Computed values

PBE0-D3(BJ)//ωB97X-D3(BJ) run on gas-phase addition reaction of MoO2F2 with HCHO giving Mo(HCOO)(OH)F2 (remark: not checked against measurements) finished: H(TS) − H(separated reactants) at 298 K for triplet step 1 of 2 = 250.5 kJ mol⁻¹
ωB97M-V//ωB97X-D3(BJ) run on gas-phase ligand exchange SiH2Cl2 + Al(N(CH3)2)3 → SiHCl2N(CH3)2 + AlH(N(CH3)2)2 (remark: not checked against measurements; a lower saddle may exist) finished: singlet TS enthalpy at 298 K with respect to the isolated reactants (step 2 of 2) = -14.0 kJ mol⁻¹
PBE0-D3(BJ)//ωB97X-D3(BJ) run on the gas-phase reaction Hf(CH3O)3Cp + Si(NH2)4 → Hf(CH3O)2(NH2)Cp + Si(NH2)3(OCH3), second reactant: a molecular model of an amino group; surface modeled: silicon nitride (remark: not checked against measurements; another of the model's groups binds in the highest saddle, which may lie too low) finished: singlet TS enthalpy at 298 K with respect to the isolated reactants (step 2 of 2) = -7.7 kJ mol⁻¹
PBE0-D3(BJ)//ωB97X-D3(BJ) run on gas-phase addition reaction of MoO2Br2 with HCHO giving Mo(HCOO)(OH)Br2 (remark: not checked against measurements) finished: H(TS) − H(separated reactants) at 298 K for triplet step 1 of 2 = 211.1 kJ mol⁻¹
ωB97M-V//ωB97X-D3(BJ) run on gas-phase reaction Hf(N(CH3)2)3Cp + cyclo[OSiH2OSiH2] → Hf(OSiH2OSiH2N(CH3)2)(N(CH3)2)2Cp, second reactant: a molecular model of a siloxane ring of two Si; surface modeled: silica (remark: not checked against measurements) finished: singlet TS enthalpy at 298 K with respect to the isolated reactants (step 2 of 2) = -119.5 kJ mol⁻¹
PW6B95-D3(BJ)//ωB97X-D3(BJ) run on gas-phase ligand exchange Cu(Me-amd) + AlH3 → CuH + AlH2(Me-amd), Me-amd: N,N'-dimethylacetamidinate (remark: not checked against measurements) finished: singlet TS enthalpy at 298 K with respect to the isolated reactants (step 2 of 2) = -225.5 kJ mol⁻¹
ωB97M-V//ωB97X-D3(BJ) run on gas-phase silylation Ru(MeCp)2 + SiH4 → Ru(MeCp)(SiH3) + MeCpH, MeCpH: 1-methylcyclopentadiene (remark: not checked against measurements) finished: singlet TS enthalpy at 298 K with respect to the isolated reactants (step 2 of 2) = 153.4 kJ mol⁻¹
PBE0-D3(BJ)//ωB97X-D3(BJ) run on WOCl4 + Al(CH3)3 → WO(CH3)Cl3 + Al(CH3)2Cl (gas-phase ligand exchange) (remark: not checked against measurements) finished: singlet TS enthalpy at 298 K with respect to the isolated reactants (step 2 of 2) = -32.8 kJ mol⁻¹
CCSD(T)//ωB97X-D3(BJ) run on gas-phase reaction HCl + Si(NH2)4 → NH3 + SiCl(NH2)3, second reactant: a molecular model of an amino group; surface modeled: silicon nitride (remark: not checked against measurements) finished: singlet TS enthalpy at 298 K with respect to the isolated reactants (step 2 of 2) = -8.9 kJ mol⁻¹
PBE0-D3(BJ)//ωB97X-D3(BJ) run on gas-phase allyl/hydride exchange Ni(C3H5)Cp + AlH3 → Ni(H)Cp + AlH2(CH2CHCH2) (remark: not checked against measurements; spin-contaminated) finished: singlet TS enthalpy at 298 K with respect to the isolated reactants (step 1 of 2) = -15.5 kJ mol⁻¹
r2SCAN-D4//ωB97X-D3(BJ) run on reaction in which gaseous Ir(acac)(CO)2 and SiCl4 swap ligands to produce gaseous IrCl(CO)2 and SiCl3OC(CH3)(CHC(CH3)(O)), acac: acetylacetonate (remark: not checked against measurements) finished: singlet TS enthalpy at 298 K with respect to the isolated reactants (step 2 of 2) = 55.9 kJ mol⁻¹
PBE0-D3(BJ)//ωB97X-D3(BJ) run on gas-phase oxygen transfer CoCp(CO) + N2O → CoOCp(CO) + N2 (remark: the same calculation in ωB97M-V missed its lab check on activation energies; part of the path wasn't followed, so the barrier may be higher) finished: H(TS) − H(separated reactants) at 298 K for triplet step 1 of 2 = 90.3 kJ mol⁻¹
r2SCAN-D4//ωB97X-D3(BJ) run on gas-phase reaction Al(CH3CH(CH3)O)(CH3)2 + HOSiH2OSiH2OH → Al(OSiH2OSiH2OH)(CH3CH(CH3)O)(CH3) + CH4, path: direct proton transfer from the second OH; second reactant: a molecular model of a pair of neighbouring silanols; surface modeled: silica (remark: not checked against measurements) finished: singlet TS enthalpy at 298 K with respect to the isolated reactants (step 1 of 2) = -68.3 kJ mol⁻¹
r2SCAN-D4//ωB97X-D3(BJ) run on gas-phase addition reaction of WOF4 with BH3 giving WH(BH2O)F4 (remark: not checked against measurements) finished: singlet TS enthalpy at 298 K with respect to the isolated reactants (step 2 of 2) = -10.6 kJ mol⁻¹
ωB97M-V//ωB97X-D3(BJ) run on gas-phase addition reaction of WOCl4 with BH3 giving WH(BH2O)Cl4 (remark: not checked against measurements) finished: singlet TS enthalpy at 298 K with respect to the isolated reactants (step 1 of 2) = 6.4 kJ mol⁻¹
CCSD(T)//ωB97X-D3(BJ) run on gas-phase reaction between MoO2Br2 and SiF2 yielding the insertion product MoO2(SiBrF2)Br (remark: the same calculation in ωB97M-V missed its lab check on activation energies; a lower saddle may exist; part of the path wasn't followed, so the barrier may be higher; its basis overbinds saddles with such heavy atoms, so the barrier is probably too low) finished: H(TS) − ΣH(isolated reactants) at 298 K for the singlet path = 5.7 kJ mol⁻¹
CCSD(T)//ωB97X-D3(BJ) run on AlF3 + Zn(C2H5)2 → Al(C2H5)F2 + Zn(C2H5)F (gas-phase ligand exchange) (remark: not checked against measurements; the saddle lies below the separated products; part of the path wasn't followed, so the barrier may be higher; its basis overbinds saddles with such heavy atoms, so the barrier is probably too low) finished: H(TS) − ΣH(isolated reactants) at 298 K for the singlet path = -87.7 kJ mol⁻¹
r2SCAN-D4//ωB97X-D3(BJ) run on MoO2Br2 + BCl3 → MoO2BrCl + BBrCl2 (gas-phase ligand exchange) (remark: not checked against measurements) finished: singlet TS enthalpy at 298 K with respect to the isolated reactants (step 2 of 2) = 51.3 kJ mol⁻¹
r2SCAN-D4//ωB97X-D3(BJ) run on WCl6 + AlH3 → WHCl5 + AlH2Cl (gas-phase ligand exchange) (remark: not checked against measurements; part of the path wasn't followed, so the barrier may be higher) finished: H(TS) − ΣH(isolated reactants) at 298 K for the singlet path = 13.9 kJ mol⁻¹
r2SCAN-D4//ωB97X-D3(BJ) run on gas-phase oxidative addition of H2 to Rh(acac) to form RhH2(acac), acac: acetylacetonate (remark: the same calculation in ωB97M-V missed its lab check on activation energies; a ground state's spin is unsure) finished: H(TS) − H(separated reactants) at 298 K for triplet step 2 of 2 = -77.4 kJ mol⁻¹
PBE0-D3(BJ)//ωB97X-D3(BJ) run on gas-phase reaction HN(CH3)2 + Si(OH)3(Si(OH)3) → SiH(OH)3 + Si(OH)3(N(CH3)2), second reactant: a molecular model of an oxygen vacancy, which is an Si-Si bond; surface modeled: silica (remark: not checked against measurements) finished: singlet TS enthalpy at 298 K with respect to the isolated reactants (step 2 of 2) = 11.9 kJ mol⁻¹
ωB97M-V//ωB97X-D3(BJ) run on gas-phase oxidative addition CoCp(CO) + H2 → CoH2Cp(CO) (remark: this method missed its lab check on activation energies) finished: singlet TS enthalpy at 298 K with respect to the isolated reactants (step 2 of 2) = -14.0 kJ mol⁻¹
ωB97M-V//ωB97X-D3(BJ) run on SiCl4 + AlH3 → SiHCl3 + AlH2Cl (gas-phase ligand exchange) (remark: not checked against measurements) finished: singlet TS enthalpy at 298 K with respect to the isolated reactants (step 2 of 2) = 9.5 kJ mol⁻¹
r2SCAN-D4//ωB97X-D3(BJ) run on gas-phase ligand exchange Rh(CH2CHCHCH2)Cp + Al(CH3)3 → Rh(CH2CHCHCH2)(CH3) + Al(CH3)2Cp (remark: not checked against measurements) finished: singlet TS enthalpy at 298 K with respect to the isolated reactants (step 1 of 2) = 52.0 kJ mol⁻¹